1. isolated Rh adatom on Rh(111) with 0.25 ML of Zr substituted into the surface layer: transition-state theory on PBEsol (remark: not checked against measurements; the added element's arrangement is assumed) jump rate per path along the easiest diffusion direction at 25 °C 160000 s⁻¹, jump rate per path along the easiest diffusion direction at 100 °C 4.4e+06 s⁻¹, jump rate per path along the easiest diffusion direction at 250 °C 1.8e+08 s⁻¹, jump rate per path along the easiest diffusion direction at 400 °C 1.4e+09 s⁻¹